DFT results

Calculations on wurtzite-type Al₀.₇₅Sc₀.₂₅N with magnesium substituted on 2.08% and silicon on 2.08% of the cation sites (stress-free, one quasi-random Al34Sc12SiMgN48 cell, single domain) with r²SCAN+rVV10 (remark: not checked against measurements) yield a C11 of 329 GPa, a C12 of 147 GPa, a C13 of 128 GPa, a C33 of 252 GPa and a C44 of 104 GPa. With PBE0-D3(BJ)/SMD//B3LYP-D4 with 12 explicit outer waters, we obtain for the binding of C₃H₃N₂⁻ to [Au(H₂O)₂]⁺ in water to form [Au(C₃H₄N₂)(OH)] and H₂O (ligand, in any protonation state: pyrazole) (remark: the same calculation in ωB97M-V/SMD missed its lab check; the method's mean absolute error on like measurements is 2.2 log units) a log K for binding at 25 °C of 17.2. Calculations on polar orthorhombic HfO₂ (space group 29) with cation-site Eu at 6.25% and compensating O vacancies on 1.56% of the O sublattice (stress-free, one quasi-random Hf30Eu2O63 cell, single domain, axis 1 the long one and 3 along the polarization as counted from fluorite) with r²SCAN (remark: not checked against measurements) yield a C11 of 359 GPa, a C22 of 389 GPa, a C33 of 387 GPa, a C23 of 127 GPa, a C13 of 108 GPa and a C12 of 140 GPa. Calculations on the gas-phase reaction TePhCl → TeCl + Ph with a collision-limit estimate on ωB97M(2)//PBE0-D3(BJ) (remark: not checked against measurements; spin-orbit coupling is treated only roughly) yield an upper-limit estimate of log10(k_∞ / s⁻¹) at T = 200 °C of -12.0, an upper-limit estimate of log10(k_∞ / s⁻¹) at T = 300 °C of -6.8 and an upper-limit estimate of log10(k_∞ / s⁻¹) at T = 400 °C of -3.1.